| crystal | system | theory | remark | core-level Xe 3d5/2 binding energy (from the vacuum level of the adsorbate-free surface, calibrated to one measured line) [eV] |
|---|---|---|---|---|
| clean m-HfO₂(001) | Xe atom (bonded to 2 F) of intact adsorbed XeF2, surface coverage 0.95 nm⁻² | HSE06 ΔSCF on r2SCAN+rVV10 geometries | its lab check passed, but had no case like this; the surface is metastable, as it has a lower form; at best metastable, as a reacted form is lower; less sure, as electrons probably drifted into a level that the hole pulls down | 678.51 |